Calculated properties

Na4P4O8N4H4·2H2O (C2/c, No. 15); DFT (r2SCAN); H 1s orbital occupancy per atom 0.4; occupied H 1s band centre relative to the VBM -6.92 eV
AmZrO3 (Pnma); DFT (r2SCAN); O 2p orbital occupancy per atom 4.9; occupied O 2p band centre relative to the VBM -5.54 eV
HfRuB4 (Cmmm); DFT (r2SCAN); Hf 5d orbital occupancy per atom 2.8; centroid of the occupied Hf 5d PDOS (EF = 0) -4.58 eV; Ru 4d orbital occupancy per atom 7.0; centroid of the occupied Ru 4d PDOS (EF = 0) -3.87 eV; B 2p orbital occupancy per atom 2.5; centroid of the occupied B 2p PDOS (EF = 0) -5.77 eV
Sr4PbO6 (strontium lead oxide) (R-3c, No. 167); DFT (r2SCAN); Pb 6s orbital occupancy per atom 1.0; occupied Pb 6s band centre relative to the VBM -6.43 eV; Pb 6p orbital occupancy per atom 0.9; occupied Pb 6p band centre relative to the VBM -2.64 eV; O 2p orbital occupancy per atom 5.2; occupied O 2p band centre relative to the VBM -1.08 eV
V3Rh4Ge (vanadium rhodium germanide) (P21, No. 4); DFT (r2SCAN); V 3d orbital occupancy per atom 3.8; centroid of the occupied V 3d PDOS (EF = 0) -2.37 eV; Rh 4d orbital occupancy per atom 8.3; centroid of the occupied Rh 4d PDOS (EF = 0) -3.40 eV; Ge 4s orbital occupancy per atom 1.4; centroid of the occupied Ge 4s PDOS (EF = 0) -9.97 eV
InTiS2 (C2/m); DFT (r2SCAN); In 5s orbital occupancy per atom 1.5; centroid of the occupied In 5s PDOS (EF = 0) -4.27 eV; In 5p orbital occupancy per atom 1.3; Ti 3d orbital occupancy per atom 2.7; centroid of the occupied Ti 3d PDOS (EF = 0) -3.50 eV; S 3p orbital occupancy per atom 4.6
C2H4N6O2 (C2/c, No. 15); r2SCAN+rVV10; C 2p orbital occupancy per atom 2.2; occupied C 2p band centre relative to the VBM -6.11 eV; H 1s orbital occupancy per atom 0.5; occupied H 1s band centre relative to the VBM -7.81 eV; O 2p orbital occupancy per atom 4.4; occupied O 2p band centre relative to the VBM -3.78 eV
intermetallic AgZn2 (C2/m, No. 12); DFT (r2SCAN); Ag 4d orbital occupancy per atom 9.9; centroid of the occupied Ag 4d PDOS (EF = 0) -5.43 eV; Zn 3d orbital occupancy per atom 10; centroid of the occupied Zn 3d PDOS (EF = 0) -7.83 eV
BaBiTeO6 (P312); DFT (r2SCAN); Te 5s orbital occupancy per atom 0.7; centroid of the occupied Te 5s PDOS (EF = 0) -10.38 eV; Te 5p orbital occupancy per atom 1.2; centroid of the occupied Te 5p PDOS (EF = 0) -6.18 eV; O 2p orbital occupancy per atom 5.0; centroid of the occupied O 2p PDOS (EF = 0) -3.37 eV
CaSb10O10S6 (C2/c, No. 15); DFT (r2SCAN); S 3p orbital occupancy per atom 4.6; occupied S 3p band centre relative to the VBM -2.20 eV
Y4GeSe3 (Cmmm); DFT (r2SCAN); Y 4d orbital occupancy per atom 2.1; Ge 4s orbital occupancy per atom 1.3; centroid of the occupied Ge 4s PDOS (EF = 0) -8.71 eV; Ge 4p orbital occupancy per atom 3.3; centroid of the occupied Ge 4p PDOS (EF = 0) -2.20 eV; Se 4p orbital occupancy per atom 4.6
NaAgCl5 (sodium silver chloride) (C2/c, No. 15); r2SCAN+rVV10; Ag 4d orbital occupancy per atom 9.5; centroid of the occupied Ag 4d PDOS (EF = 0) -3.70 eV; Cl 3p orbital occupancy per atom 5.3; centroid of the occupied Cl 3p PDOS (EF = 0) -2.74 eV
Zr3TiSb4 (zirconium titanium antimonide) (R3, No. 146); DFT (r2SCAN); Zr 4d orbital occupancy per atom 3.2; centroid of the occupied Zr 4d PDOS (EF = 0) -2.10 eV; Ti 3d orbital occupancy per atom 2.9; centroid of the occupied Ti 3d PDOS (EF = 0) -1.41 eV; Sb 5s orbital occupancy per atom 1.6; centroid of the occupied Sb 5s PDOS (EF = 0) -9.85 eV
intermetallic YFeIr (Imma, No. 74); DFT (r2SCAN); Y 4d orbital occupancy per atom 2.2; centroid of the occupied Y 4d PDOS (EF = 0) -2.52 eV; Fe 3d orbital occupancy per atom 6.6; centroid of the occupied Fe 3d PDOS (EF = 0) -2.89 eV; Ir 5d orbital occupancy per atom 8.1; centroid of the occupied Ir 5d PDOS (EF = 0) -2.87 eV
monazite-type AmPO4; DFT (r2SCAN); Am 6d orbital occupancy per atom 1.1; occupied Am 6d band centre relative to the VBM -5.20 eV; Am 5f orbital occupancy per atom 6.2; occupied Am 5f band centre relative to the VBM -0.63 eV; P 3p orbital occupancy per atom 1.0; occupied P 3p band centre relative to the VBM -6.78 eV
intermetallic BaSr5Au6 (Cmmm, No. 65); DFT (r2SCAN); Ba 5p orbital occupancy per atom 6.0; centroid of the occupied Ba 5p PDOS (EF = 0) -14.11 eV; Au 5d orbital occupancy per atom 9.9; centroid of the occupied Au 5d PDOS (EF = 0) -4.62 eV
AgTeSe (R3m, No. 160); r2SCAN+rVV10; Ag 4d orbital occupancy per atom 9.8; centroid of the occupied Ag 4d PDOS (EF = 0) -4.52 eV; Te 5s orbital occupancy per atom 1.9; centroid of the occupied Te 5s PDOS (EF = 0) -11.47 eV; Te 5p orbital occupancy per atom 4.1; centroid of the occupied Te 5p PDOS (EF = 0) -3.16 eV
Cs2RbInSb2 (cesium rubidium indium antimonide) (Ibam, No. 72); r2SCAN+rVV10; In 5p orbital occupancy per atom 1.9; Sb 5s orbital occupancy per atom 1.7; occupied Sb 5s band centre relative to the VBM -8.04 eV; Sb 5p orbital occupancy per atom 4.2; occupied Sb 5p band centre relative to the VBM -1.03 eV
LuYN2 (lutetium yttrium nitride) (R-3m, No. 166); DFT (r2SCAN); Lu 5d orbital occupancy per atom 1.4; occupied Lu 5d band centre relative to the VBM -2.32 eV; Lu 4f orbital occupancy per atom 14; occupied Lu 4f band centre relative to the VBM -3.14 eV; Y 4d orbital occupancy per atom 1.4; occupied Y 4d band centre relative to the VBM -2.30 eV
intermetallic MoFe6Al5 (Immm, No. 71); DFT (r2SCAN); Mo 4d orbital occupancy per atom 5.4; centroid of the occupied Mo 4d PDOS (EF = 0) -2.92 eV; Fe 3d orbital occupancy per atom 6.9; centroid of the occupied Fe 3d PDOS (EF = 0) -2.41 eV; Al 3p orbital occupancy per atom 2.4; centroid of the occupied Al 3p PDOS (EF = 0) -3.97 eV
BaPt2GaGe (barium platinum gallium germanide) (I4mm, No. 107); DFT (r2SCAN); Ba 5p orbital occupancy per atom 6.0; centroid of the occupied Ba 5p PDOS (EF = 0) -13.65 eV; Pt 5d orbital occupancy per atom 9.1; centroid of the occupied Pt 5d PDOS (EF = 0) -3.55 eV; Ga 4s orbital occupancy per atom 1.4; centroid of the occupied Ga 4s PDOS (EF = 0) -6.53 eV
C12H36AgBiI12N4 (P-1, No. 2); r2SCAN+rVV10; C 2p orbital occupancy per atom 3.0; occupied C 2p band centre relative to the VBM -5.79 eV; N 2p orbital occupancy per atom 3.7; occupied N 2p band centre relative to the VBM -9.02 eV; H 1s orbital occupancy per atom 0.6; occupied H 1s band centre relative to the VBM -6.67 eV
intermetallic Ba3Pt2Sn4 (C2/m, No. 12); DFT (r2SCAN); Sn 5p orbital occupancy per atom 3.2; centroid of the occupied Sn 5p PDOS (EF = 0) -2.36 eV
Hg2PaBr4 (mercury protactinium bromide) (C2/m, No. 12); r2SCAN+rVV10; Hg 5d orbital occupancy per atom 10; occupied Hg 5d band centre relative to the VBM -5.11 eV; Pa 6d orbital occupancy per atom 2.2; Pa 5f orbital occupancy per atom 1.8; occupied Pa 5f band centre relative to the VBM -1.37 eV; Br 4p orbital occupancy per atom 5.2
K3Dy2TmO6 (C2/m); DFT (r2SCAN); O 2p orbital occupancy per atom 5.0; occupied O 2p band centre relative to the VBM -1.10 eV
RaCuAmO2(BO3) (P4bm, No. 100); r2SCAN+U; B 2p orbital occupancy per atom 1.0; occupied B 2p band centre relative to the VBM -5.66 eV; O 2p orbital occupancy per atom 5.0; occupied O 2p band centre relative to the VBM -3.81 eV
intermetallic Zr3Ti2Ni3 (P63/mcm, No. 193); DFT (r2SCAN); Zr 4d orbital occupancy per atom 3.1; centroid of the occupied Zr 4d PDOS (EF = 0) -1.86 eV; Ti 3d orbital occupancy per atom 3.0; centroid of the occupied Ti 3d PDOS (EF = 0) -1.60 eV; Ni 3d orbital occupancy per atom 8.7; centroid of the occupied Ni 3d PDOS (EF = 0) -2.42 eV
intermetallic CaY2Cu2 (P4/mbm, No. 127); DFT (r2SCAN); Y 4d orbital occupancy per atom 2.3; centroid of the occupied Y 4d PDOS (EF = 0) -1.61 eV; Cu 3d orbital occupancy per atom 9.7; centroid of the occupied Cu 3d PDOS (EF = 0) -3.25 eV
C14H12O8Zn2 (I41/a); r2SCAN+rVV10; Zn 3d orbital occupancy per atom 9.9; occupied Zn 3d band centre relative to the VBM -4.25 eV; H 1s orbital occupancy per atom 0.8; occupied H 1s band centre relative to the VBM -4.62 eV; C 2p orbital occupancy per atom 2.6; occupied C 2p band centre relative to the VBM -4.47 eV
BaMg2MnH8 (P-3m1); DFT (r2SCAN); Ba 5p orbital occupancy per atom 6.0; occupied Ba 5p band centre relative to the VBM -12.99 eV; Mn 3d orbital occupancy per atom 6.2; occupied Mn 3d band centre relative to the VBM -1.49 eV; H 1s orbital occupancy per atom 1.5; occupied H 1s band centre relative to the VBM -3.77 eV
intermetallic CoNiZnSn (F-43m, No. 216); DFT (r2SCAN); Sn 5s orbital occupancy per atom 1.5; centroid of the occupied Sn 5s PDOS (EF = 0) -8.90 eV; Sn 5p orbital occupancy per atom 3.4; centroid of the occupied Sn 5p PDOS (EF = 0) -4.46 eV
intermetallic ZrCu6Ga6 (Immm, No. 71); DFT (r2SCAN); Ga 4p orbital occupancy per atom 2.4; centroid of the occupied Ga 4p PDOS (EF = 0) -3.96 eV